Relaxed structures from a DFT study of interstitial H near the interface of SiO2 on Si(001)

They can include metastable forms and reference structures, such as a clean host or a free molecule. Learned potentials proposed many of the starting structures, and made any amorphous part.

A periodic cell (H7O86Si166, charge -1), relaxed in r2SCAN:
259
Lattice="12.1738 0 0 0 12.1738 0 -0.3008 0.1299 29.8115" pbc="T T T"
O 5.978 6.07 0.099
Si 9.362 11.251 0.111
O 3.817 1.39 0.204
Si 2.467 8.951 0.406
Si 2.268 0.924 0.54
O 10.424 10.093 0.476
Si 4.49 5.553 0.64
Si 11.733 7.679 0.632
Si 7.118 10.567 0.63
Si 5.294 1.923 0.699
Si 11.915 3.91 0.732
Si 7.465 6.618 0.674
Si 9.567 3.287 0.893
O 9.88 0.313 1.002
Si 2.328 10.983 1.682
Si 3.523 7.341 1.825
Si 6.119 0.081 1.925
Si 1.123 2.434 1.948
Si 7.207 8.59 1.933
Si 10.912 9.432 1.922
Si 8.418 4.966 2.035
Si 12.107 5.87 1.982
Si 4.826 3.737 2.072
Si 9.667 1.397 2.217
Si 4.178 11.561 3.149
Si 5.33 8.009 3.244
Si 0.519 10.415 3.164
Si 2.924 3.14 3.319
Si 1.769 6.641 3.262
Si 9.045 9.095 3.331
Si 7.811 0.691 3.434
Si 11.588 1.78 3.447
Si 6.648 4.284 3.413
Si 10.253 5.556 3.387
Si 1.128 8.549 4.546
Si 3.549 1.218 4.567
Si 5.995 6.178 4.647
Si 4.754 9.805 4.632
Si 10.884 3.678 4.691
Si 2.368 4.917 4.726
Si 8.447 10.964 4.671
Si -0.045 12.106 4.723
Si 7.208 2.481 4.791
Si 9.653 7.345 4.761
Si 1.782 0.6 6.021
Si 5.335 1.832 6.026
Si 4.203 5.529 6.046
Si 11.522 7.973 6.021
Si 2.932 9.156 5.979
Si 6.598 10.374 6.011
Si 9.073 3.071 6.076
Si 0.523 4.306 6.052
Si 7.803 6.738 6.064
Si 10.267 11.554 6.053
Si 9.673 1.229 7.401
Si 1.142 2.446 7.366
Si 4.776 3.674 7.387
Si 8.438 4.899 7.41
Si -0.072 6.14 7.395
Si 3.567 7.355 7.386
Si 7.202 8.566 7.41
Si 10.887 9.755 7.428
Si 2.36 10.962 7.393
Si 5.982 12.191 7.389
Si 7.824 0.642 8.735
Si 2.951 3.066 8.738
Si 11.498 1.855 8.751
Si 6.61 4.269 8.753
Si 10.271 5.525 8.754
Si 1.747 6.737 8.755
Si 5.387 7.954 8.771
Si 9.04 9.148 8.771
Si 0.54 10.376 8.777
Si 4.175 11.557 8.768
Si -0.07 0.047 10.122
Si 3.563 1.239 10.099
Si 7.229 2.457 10.119
Si 10.902 3.696 10.114
Si 2.364 4.894 10.091
Si 5.992 6.096 10.108
Si 9.631 7.31 10.139
Si 1.163 8.553 10.134
Si 8.431 11 10.102
Si 4.748 9.746 10.155
Si 11.478 7.936 11.45
Si 1.751 0.645 11.493
Si 5.39 1.844 11.46
Si 9.059 3.108 11.468
Si 0.569 4.286 11.484
Si 4.179 5.463 11.461
Si 7.806 6.681 11.512
Si 2.99 9.014 11.55
Si 6.603 10.393 11.455
Si 10.257 11.628 11.459
Si 2.349 10.924 12.75
Si 9.676 1.302 12.824
Si 4.797 3.651 12.847
Si -0.069 6.117 12.815
Si 7.199 8.565 12.791
Si 10.839 9.772 12.773
Si 5.994 12.216 12.827
Si 1.185 2.476 12.892
Si 8.433 4.863 12.927
Si 3.613 7.086 13.061
H 4.049 5.771 14.028
Si 8.999 9.204 14.125
Si 0.507 10.343 14.086
Si 4.133 11.556 14.131
Si 7.822 0.755 14.161
Si 11.491 1.912 14.215
Si 10.335 5.516 14.194
Si 5.423 8.017 14.209
Si 3.04 3.021 14.284
Si 6.565 4.242 14.284
Si 1.649 6.711 14.295
Si 8.364 11.075 15.437
Si -0.104 12.161 15.42
Si 5.983 6.178 15.508
Si 9.714 7.409 15.453
Si 3.585 1.11 15.621
Si 10.933 3.723 15.643
Si 2.513 4.91 15.584
Si 1.021 8.578 15.577
Si 4.776 9.807 15.566
Si 7.154 2.41 15.747
Si 7.94 6.589 16.678
Si 10.27 11.453 16.726
Si 1.773 0.117 16.807
Si 2.823 9.368 16.827
Si 6.441 10.945 16.792
Si 8.905 3.558 16.892
Si 0.711 4.329 16.935
Si 11.233 8.489 16.908
Si 5.537 1.069 16.995
Si 4.302 5.591 17.024
O 8.325 5.069 17.169
O 10.693 9.975 17.297
O 2.319 10.838 17.34
O 0.405 5.793 17.599
H 4.78 4.383 17.766
H 10.025 0.185 17.881
O 7.857 7.622 17.949
O 1.259 0.786 18.205
O 1.02 3.378 18.241
O 3.064 8.446 18.181
O 6.899 10.171 18.187
O 9.256 3.098 18.435
O 11.343 7.856 18.415
Si 4.141 7.316 18.656
Si 11.722 6.354 18.84
Si 7.029 8.686 18.825
O 10.387 5.475 19.014
O 5.533 8.097 18.982
Si 1.58 2.108 19.058
Si 4.61 1.365 19.194
O 3.192 2.198 19.256
Si 9.68 4.151 19.599
O 4.346 12.038 19.808
O 3.713 6.74 20.146
O 5.619 2.156 20.196
O 0.439 6.34 20.174
O 7.821 8.826 20.229
O 8.402 4.637 20.438
O 0.792 1.975 20.472
O 10.759 3.422 20.524
H 2.148 11.012 20.575
O 6.071 5.734 20.799
Si 3.474 11.402 21.042
O 8.001 1.486 21.077
H 2.413 7.968 21.103
O 8.713 11.158 21.138
O 10.592 0.876 21.152
Si 11.541 2.201 21.197
Si 4.706 6.373 21.391
Si 6.551 2.045 21.509
Si 7.271 4.934 21.523
Si 8.121 9.71 21.545
Si 9.107 0.455 21.652
Si 0.548 6.941 21.661
O 4.22 10.114 21.682
O 1.734 8.03 21.784
O 6.727 3.53 22.13
O 11.329 7.652 22.056
O 3.346 0.359 22.201
O 5.074 7.711 22.211
O 4.006 5.256 22.327
O 6.731 9.836 22.351
O 9.204 9.043 22.524
O 5.864 1.085 22.634
O 0.776 5.67 22.641
Si 5.24 9.272 22.596
O 11.781 2.647 22.737
O 7.782 5.85 22.762
Si 4.337 1.143 23.201
O 3.898 2.693 23.168
O 9.97 4.573 23.207
Si 10.399 8.239 23.222
O 9.017 0.552 23.27
Si 3.879 4.24 23.579
Si 11.002 3.514 23.86
Si 8.956 5.655 23.858
O 9.746 7.04 24.106
Si 1.076 5.309 24.176
O 11.295 9.15 24.226
O 4.971 9.438 24.196
O 2.458 4.506 24.292
O 11.29 0.237 24.461
Si 9.843 0.941 24.593
O 4.245 0.457 24.675
O -0.091 4.329 24.745
O 5.045 4.514 24.678
O 10.098 2.527 24.764
O 1.141 6.673 25.026
O 1.694 11.996 24.957
O 4.8 7.055 25.13
O 8.383 5.116 25.262
Si 5.43 8.509 25.448
O 7.058 8.494 25.596
Si 0.218 12.161 25.603
Si 11.179 9.38 25.835
Si 3.086 12.279 25.751
O 9.059 0.446 25.893
Si 4.943 5.622 25.856
O 9.585 9.428 26.091
O -0.245 10.754 26.301
Si 1.118 7.379 26.476
O 2.26 8.526 26.498
O 0.314 1.322 26.56
O 11.863 8.138 26.638
Si 8.069 9.264 26.613
O 2.909 1.397 26.722
Si 7.747 5.076 26.74
O 6.278 5.748 26.747
O 3.312 11.007 26.719
O 3.674 5.253 26.764
O 7.45 10.751 26.807
O 4.818 8.975 26.878
O 7.454 3.553 27.179
Si 8.273 12.094 27.181
Si 3.323 9.483 27.253
Si 1.558 1.929 27.454
O 1.75 3.55 27.61
O 1.383 6.209 27.586
O 7.266 1.036 27.753
Si 2.476 5.008 27.811
O 8.731 5.876 27.753
O 8.166 8.469 28.014
Si 7.284 2.517 28.401
O 9.32 11.724 28.355
Si 8.737 7.152 28.79
O 3.019 9.388 28.84
O 1.274 1.208 28.878
H -0.161 4.278 29.133
O 5.891 2.614 29.238
H 6.035 10.483 29.194
O 8.563 2.798 29.341
O 3.16 5.156 29.273
O 10.269 7.425 29.315
O 0.671 8.458 29.808

A periodic cell (H7O86Si166, charge -1), relaxed in r2SCAN:
259
Lattice="12.1738 0 0 0 12.1738 0 -0.3008 0.1299 29.8115" pbc="T T T"
O 5.969 6.079 0.093
Si 9.355 11.257 0.115
O 3.803 1.401 0.197
Si 2.456 8.958 0.402
Si 2.255 0.933 0.536
O 10.417 10.098 0.476
Si 4.481 5.562 0.636
Si 11.725 7.685 0.631
Si 7.111 10.577 0.63
Si 5.281 1.934 0.692
Si 11.905 3.919 0.724
Si 7.456 6.627 0.669
Si 9.556 3.295 0.886
O 9.877 0.32 1.002
Si 2.317 10.992 1.675
Si 3.515 7.351 1.82
Si 6.108 0.094 1.918
Si 1.113 2.446 1.943
Si 7.2 8.598 1.929
Si 10.906 9.439 1.923
Si 8.413 4.978 2.03
Si 12.102 5.876 1.979
Si 4.818 3.747 2.066
Si 9.659 1.408 2.212
Si 4.166 11.574 3.139
Si 5.321 8.021 3.237
Si 0.512 10.427 3.162
Si 2.915 3.154 3.312
Si 1.761 6.653 3.257
Si 9.037 9.103 3.327
Si 7.802 0.703 3.426
Si 11.578 1.796 3.443
Si 6.642 4.299 3.403
Si 10.247 5.565 3.383
Si 1.123 8.561 4.543
Si 3.543 1.234 4.558
Si 5.99 6.192 4.638
Si 4.744 9.82 4.621
Si 10.875 3.69 4.691
Si 2.362 4.93 4.722
Si 8.438 10.975 4.661
Si 12.123 12.124 4.718
Si 7.205 2.498 4.78
Si 9.65 7.354 4.756
Si 1.778 0.624 6.015
Si 5.332 1.854 6.012
Si 0.519 4.317 6.047
Si 4.2 5.542 6.038
Si 11.519 7.983 6.019
Si 2.928 9.168 5.973
Si 6.586 10.387 5.998
Si 10.258 11.57 6.041
Si 9.062 3.086 6.076
Si 7.796 6.749 6.054
Si 5.987 0.044 7.367
Si 9.669 1.242 7.397
Si 1.145 2.468 7.369
Si 4.776 3.691 7.38
Si 8.423 4.916 7.412
Si 12.098 6.147 7.39
Si 3.566 7.366 7.377
Si 7.189 8.579 7.391
Si 10.876 9.77 7.415
Si 2.358 10.981 7.375
Si 7.821 0.653 8.733
Si 11.495 1.87 8.743
Si 2.958 3.093 8.744
Si 10.263 5.534 8.744
Si 1.752 6.736 8.744
Si 9.022 9.165 8.749
Si 4.177 11.599 8.732
Si 6.598 4.285 8.762
Si 5.389 7.951 8.766
Si 0.532 10.409 8.754
Si -0.066 0.068 10.123
Si 3.569 1.262 10.095
Si 7.236 2.469 10.119
Si 10.897 3.708 10.103
Si 2.371 4.911 10.12
Si 5.982 6.104 10.14
Si 9.608 7.33 10.104
Si 1.125 8.562 10.084
Si 4.791 9.793 10.096
Si 8.435 11.01 10.098
Si 11.448 7.953 11.41
Si 2.96 9.159 11.419
Si 1.759 0.68 11.49
Si 5.398 1.849 11.454
Si 9.07 3.111 11.47
Si 0.561 4.292 11.473
Si 4.168 5.5 11.532
Si 7.816 6.683 11.511
Si 6.614 10.4 11.459
Si 10.26 11.642 11.454
Si -0.085 6.146 12.743
Si 9.692 1.311 12.831
Si 3.542 7.385 12.822
Si 7.178 8.548 12.79
Si 10.834 9.781 12.759
Si 2.345 10.969 12.761
Si 6.009 12.219 12.832
Si 1.199 2.509 12.897
Si 4.815 3.642 12.852
Si 8.461 4.867 12.931
Si 1.65 6.875 14.095
Si 8.989 9.206 14.111
Si 0.496 10.377 14.082
Si 4.172 11.487 14.131
Si 7.843 0.749 14.172
Si 11.511 1.923 14.222
Si 10.377 5.528 14.197
Si 5.374 7.954 14.182
Si 3.105 2.9 14.286
Si 6.596 4.212 14.284
H 2.142 5.671 15.075
Si 9.723 7.419 15.43
Si 8.382 11.066 15.443
Si -0.092 12.178 15.436
Si 5.996 6.142 15.492
Si 1.043 8.609 15.523
Si 3.619 1.03 15.617
Si 10.993 3.739 15.647
Si 4.803 9.745 15.571
Si 7.181 2.39 15.765
Si 2.809 4.293 16.082
Si 7.961 6.586 16.65
Si 10.293 11.432 16.733
Si 1.8 0.076 16.821
Si 2.842 9.328 16.809
Si 6.46 10.925 16.794
Si 8.943 3.56 16.89
Si 11.267 8.467 16.864
Si 5.547 1.047 17.009
Si 0.747 4.198 17.06
O 8.354 5.074 17.147
Si 4.513 5.455 17.171
O 10.746 9.952 17.284
O 2.334 10.788 17.352
O 0.534 5.726 17.613
H 10.037 0.137 17.906
O 7.832 7.6 17.928
H 5.349 4.515 17.98
O 3.065 8.347 18.125
O 1.291 0.738 18.223
O 6.922 10.157 18.19
O 9.279 3.098 18.433
O 0.798 3.294 18.434
O 11.409 7.799 18.35
Si 4.168 7.274 18.663
Si 11.808 6.316 18.818
Si 7.032 8.67 18.825
O 10.481 5.422 18.999
O 5.527 8.109 18.996
Si 1.541 2.039 19.131
Si 4.578 1.367 19.2
O 3.156 2.201 19.286
Si 9.732 4.13 19.606
O 4.318 12.034 19.806
O 5.595 2.153 20.201
O 0.49 6.359 20.172
O 3.725 6.72 20.155
O 7.835 8.795 20.224
O 8.455 4.659 20.43
O 10.773 3.365 20.547
O 0.794 1.835 20.558
H 2.136 10.99 20.594
O 6.095 5.731 20.795
Si 3.466 11.387 21.048
O 7.982 1.452 21.061
H 2.442 7.965 21.142
O 10.571 0.832 21.188
Si 11.536 2.14 21.24
O 8.698 11.13 21.153
Si 4.723 6.351 21.394
Si 6.544 2.037 21.501
Si 7.306 4.932 21.508
Si 8.119 9.675 21.547
Si 9.078 0.429 21.668
Si 0.569 6.939 21.669
O 4.223 10.096 21.67
O 1.762 8.017 21.823
O 11.348 7.654 22.05
O 6.759 3.525 22.103
O 3.348 0.34 22.211
O 5.07 7.69 22.221
O 4.026 5.228 22.322
O 6.728 9.802 22.349
O 9.204 9.011 22.524
O 5.861 1.09 22.639
O 0.767 5.656 22.641
Si 5.233 9.253 22.594
O 11.774 2.611 22.772
O 7.801 5.846 22.756
Si 4.334 1.134 23.207
O 3.886 2.681 23.178
O 9.973 4.554 23.213
Si 10.412 8.226 23.22
O 8.979 0.553 23.284
Si 3.879 4.229 23.585
Si 10.997 3.496 23.88
Si 8.967 5.646 23.859
O 9.772 7.021 24.107
Si 1.069 5.301 24.179
O 11.296 9.149 24.224
O 4.959 9.43 24.192
O 2.459 4.511 24.292
O 11.264 0.228 24.465
Si 9.819 0.936 24.602
O 4.24 0.449 24.68
O 5.044 4.504 24.684
O 10.083 2.52 24.785
O -0.09 4.317 24.754
O 1.125 6.669 25.022
O 1.679 12 24.951
O 4.795 7.048 25.131
O 8.382 5.118 25.262
Si 5.42 8.505 25.445
O 7.048 8.494 25.591
Si 0.203 12.161 25.6
Si 3.072 12.277 25.749
Si 11.171 9.38 25.832
O 9.036 0.443 25.901
Si 4.94 5.616 25.859
O 9.575 9.432 26.08
O -0.252 10.752 26.3
Si 1.106 7.376 26.473
O 2.249 8.523 26.493
O 0.3 1.323 26.555
O 11.851 8.136 26.636
Si 8.06 9.263 26.607
O 2.896 1.396 26.719
Si 7.743 5.072 26.739
O 6.275 5.745 26.749
O 3.293 11.004 26.716
O 3.668 5.25 26.766
O 7.436 10.746 26.813
O 4.806 8.974 26.874
O 7.448 3.546 27.169
Si 3.31 9.48 27.248
Si 8.254 12.09 27.189
Si 1.545 1.93 27.45
O 1.741 3.55 27.607
O 1.373 6.207 27.582
O 7.246 1.032 27.762
Si 2.467 5.008 27.81
O 8.727 5.867 27.757
O 8.163 8.463 28.004
Si 7.27 2.519 28.398
O 9.308 11.725 28.357
Si 8.731 7.15 28.787
O 3.008 9.388 28.836
O 1.259 1.212 28.874
H -0.17 4.29 29.126
O 5.875 2.626 29.229
H 6.032 10.492 29.191
O 8.547 2.803 29.338
O 3.149 5.161 29.272
O 10.261 7.428 29.315
O 0.661 8.464 29.803

A periodic cell (H7O86Si166, charge -1), relaxed in r2SCAN:
259
Lattice="12.1738 0 0 0 12.1738 0 -0.3008 0.1299 29.8115" pbc="T T T"
O 0.979 8.329 0.003
O 5.985 6.072 0.104
Si 9.37 11.252 0.117
O 3.824 1.391 0.212
Si 2.474 8.951 0.41
Si 2.274 0.925 0.546
O 10.433 10.095 0.484
Si 4.495 5.555 0.644
Si 11.739 7.68 0.638
Si 7.127 10.568 0.637
Si 5.301 1.924 0.705
Si 11.921 3.911 0.738
Si 7.471 6.619 0.679
Si 9.573 3.288 0.899
O 9.887 0.314 1.009
Si 2.336 10.983 1.688
Si 3.531 7.342 1.831
Si 6.126 0.083 1.932
Si 7.216 8.59 1.94
Si 10.921 9.434 1.93
Si 1.129 2.436 1.955
Si 8.425 4.968 2.041
Si 12.114 5.871 1.988
Si 4.833 3.739 2.076
Si 9.674 1.397 2.224
Si 0.528 10.417 3.172
Si 4.186 11.562 3.156
Si 2.931 3.142 3.323
Si 1.777 6.642 3.267
Si 5.338 8.011 3.251
Si 9.054 9.094 3.338
Si 7.818 0.691 3.442
Si 6.655 4.287 3.418
Si 10.26 5.557 3.393
Si 11.594 1.783 3.454
Si 3.556 1.222 4.572
Si 1.137 8.55 4.553
Si 4.763 9.805 4.64
Si 10.889 3.68 4.7
Si 2.377 4.919 4.731
Si 6.005 6.18 4.654
Si 8.453 10.963 4.678
Si -0.037 12.11 4.731
Si 7.217 2.485 4.797
Si 9.664 7.345 4.769
Si 1.79 0.609 6.029
Si 5.343 1.839 6.03
Si 11.534 7.971 6.03
Si 2.942 9.156 5.986
Si 6.606 10.37 6.023
Si 9.078 3.076 6.087
Si 0.533 4.308 6.056
Si 4.213 5.531 6.052
Si 7.814 6.738 6.072
Si 10.272 11.558 6.056
Si 9.682 1.232 7.407
Si 1.152 2.455 7.378
Si 4.786 3.678 7.396
Si 8.446 4.906 7.426
Si -0.06 6.135 7.404
Si 3.577 7.354 7.395
Si 7.217 8.562 7.424
Si 10.888 9.756 7.427
Si 2.366 10.965 7.394
Si 5.996 12.199 7.387
Si 7.833 0.644 8.742
Si 11.504 1.864 8.758
Si 2.961 3.082 8.753
Si 6.615 4.274 8.768
Si 10.285 5.524 8.767
Si 1.763 6.725 8.767
Si 5.4 7.939 8.784
Si 9.057 9.141 8.787
Si 0.537 10.389 8.77
Si 4.183 11.575 8.759
Si -0.068 0.052 10.123
Si 3.566 1.248 10.103
Si 7.247 2.463 10.128
Si 10.922 3.699 10.13
Si 2.369 4.894 10.134
Si 6.002 6.091 10.148
Si 1.121 8.545 10.112
Si 4.791 9.768 10.131
Si 8.442 11.001 10.105
Si 9.666 7.309 10.158
Si 1.748 0.658 11.493
Si 5.398 1.85 11.454
Si 9.079 3.111 11.481
Si 0.565 4.315 11.521
Si 4.176 5.495 11.525
Si 7.836 6.68 11.518
Si 11.507 7.889 11.505
Si 2.952 9.134 11.452
Si 6.623 10.394 11.471
Si 10.263 11.628 11.462
Si 9.692 1.3 12.836
Si 7.212 8.55 12.8
Si 10.84 9.764 12.761
Si 2.335 10.958 12.783
Si 6 12.224 12.831
Si 1.183 2.483 12.895
Si 4.812 3.639 12.863
Si 8.481 4.877 12.938
Si 0.117 6.149 12.921
Si 3.573 7.355 12.852
Si 9.01 9.203 14.126
Si 0.48 10.348 14.095
Si 4.154 11.537 14.14
Si 7.83 0.755 14.164
Si 11.503 1.907 14.24
Si 10.415 5.539 14.178
Si 5.4 7.982 14.173
Si 3.049 2.979 14.289
Si 6.595 4.234 14.283
Si 2.009 6.809 14.529
Si 9.718 7.401 15.449
Si 8.362 11.07 15.435
Si -0.101 12.152 15.45
Si 5.968 6.157 15.498
Si 3.596 1.084 15.626
Si 10.927 3.732 15.644
H 3.232 7.322 15.561
Si 0.981 8.623 15.612
Si 4.762 9.765 15.558
Si 2.539 4.805 15.661
Si 7.157 2.401 15.754
Si 7.935 6.584 16.651
Si 10.252 11.456 16.742
Si 1.792 0.095 16.829
Si 2.813 9.35 16.831
Si 6.428 10.925 16.772
Si 8.899 3.562 16.893
Si 11.196 8.503 16.923
Si 5.541 1.052 16.998
Si 0.684 4.308 16.951
Si 4.325 5.549 17.046
O 8.302 5.069 17.163
O 10.64 9.978 17.342
O 2.383 10.847 17.38
O 0.406 5.784 17.599
H 4.904 4.39 17.806
H 10.001 0.207 17.881
O 7.833 7.621 17.915
O 1.26 0.782 18.212
O 3.058 8.432 18.192
O 6.881 10.163 18.175
O 1.001 3.37 18.262
O 9.245 3.102 18.436
O 11.337 7.851 18.419
Si 4.136 7.3 18.651
Si 11.721 6.349 18.838
Si 7.017 8.678 18.812
O 10.386 5.468 19.008
O 5.527 8.083 18.988
Si 1.579 2.101 19.068
Si 4.611 1.363 19.197
O 3.193 2.197 19.256
Si 9.681 4.147 19.602
O 4.348 12.039 19.817
O 3.712 6.721 20.145
O 5.622 2.155 20.197
O 0.434 6.329 20.174
O 7.828 8.82 20.207
O 0.797 1.962 20.485
O 10.764 3.412 20.517
O 8.411 4.635 20.451
H 2.149 11.008 20.579
O 6.075 5.728 20.803
Si 3.476 11.398 21.046
O 8.004 1.482 21.081
H 2.418 7.956 21.09
O 8.711 11.153 21.134
O 10.593 0.869 21.157
Si 11.542 2.194 21.2
Si 4.705 6.362 21.389
Si 6.552 2.04 21.511
Si 7.272 4.929 21.53
Si 8.124 9.698 21.528
Si 9.107 0.447 21.654
Si 0.555 6.933 21.659
O 4.224 10.109 21.683
O 1.738 8.024 21.771
O 6.729 3.525 22.135
O 11.338 7.641 22.063
O 3.347 0.351 22.21
O 5.065 7.701 22.212
O 4.01 5.245 22.33
O 6.735 9.815 22.338
O 9.211 9.033 22.505
O 5.866 1.078 22.634
O 0.79 5.663 22.639
Si 5.242 9.261 22.591
O 11.778 2.646 22.739
O 7.779 5.846 22.771
Si 4.341 1.135 23.205
O 3.902 2.685 23.177
O 9.973 4.577 23.209
Si 10.402 8.236 23.218
O 9.019 0.541 23.273
Si 3.883 4.233 23.584
Si 11.002 3.514 23.861
Si 8.958 5.656 23.862
O 9.743 7.044 24.108
Si 1.082 5.303 24.177
O 11.291 9.154 24.223
O 4.981 9.432 24.193
O 2.464 4.5 24.299
O 11.295 0.241 24.464
Si 9.845 0.939 24.594
O 4.252 0.452 24.682
O -0.087 4.327 24.745
O 5.05 4.51 24.683
O 10.095 2.527 24.762
O 1.146 6.669 25.025
O 1.699 11.997 24.961
O 4.806 7.052 25.134
O 8.392 5.116 25.269
Si 5.436 8.508 25.448
O 7.063 8.493 25.601
Si 0.222 12.161 25.606
Si 11.182 9.38 25.832
Si 3.091 12.278 25.756
O 9.065 0.445 25.898
Si 4.949 5.619 25.859
O 9.59 9.429 26.096
O -0.241 10.753 26.3
Si 1.123 7.376 26.474
O 2.265 8.523 26.5
O 0.319 1.32 26.567
O 11.868 8.136 26.633
Si 8.074 9.263 26.617
O 2.915 1.396 26.728
Si 7.753 5.075 26.745
O 3.312 11.006 26.726
O 3.68 5.252 26.769
O 6.283 5.746 26.752
O 7.456 10.75 26.814
O 4.823 8.976 26.877
O 7.462 3.552 27.186
Si 8.28 12.093 27.186
Si 3.327 9.481 27.255
Si 1.564 1.928 27.459
O 1.756 3.549 27.616
O 1.387 6.207 27.587
O 7.273 1.035 27.759
Si 2.481 5.008 27.814
O 8.736 5.875 27.761
O 8.172 8.469 28.02
Si 7.291 2.516 28.407
O 9.327 11.724 28.36
Si 8.744 7.153 28.795
O 3.025 9.384 28.843
O 1.281 1.209 28.885
H -0.156 4.28 29.139
O 5.898 2.613 29.244
H 6.042 10.483 29.203
O 8.569 2.797 29.349
O 3.164 5.16 29.277
O 10.275 7.427 29.322
